Computed values

HSE06 hybrid DFT predicts that a sheet of AlB2N3 has a calculated band gap of 4.8 eV.

DFT (PBE) gives the tin bismuth sulfide SnBi2S3 (Immm, orthorhombic) a calculated band gap of 0.0 eV.

r2SCAN+rVV10 gives a Cl-on-S substitution in rhodplumsite (Rh3Pb2S2) (substitution level 1/8) (remark: doubtful: it includes the strain energy of another functional's geometry) a substitution energy of 0.4 eV.

revTPSS gives a Sb-on-Ge substitution in ordered Ge0.25Si0.75 (Amm2, orthorhombic) (biaxial ε∥ = +0.75% on (11-20), doping level 1/8) (remark: doubtful: it includes the strain energy of another functional's geometry) a substitution energy of 1.0 eV.